tetragonal In3Sc12Zn (P4/mmm) by r2SCAN → shortest Sc–Sc bond length 3.10 Å, first-neighbor distance r(Sc–Zn) 3.10 Å, first-neighbor distance r(Sc–In) 3.18 Å
K2Zr3OF12 (R-3m) by r2SCAN shifted to the HSE06 gap → RI (long-wavelength limit) 1.57, high-frequency dielectric constant ε∞ 2.48, refractive index at 589 nm 1.59, double refraction at long wavelengths 0.009, birefringence Δn at 589 nm 0.009, Abbe's number 71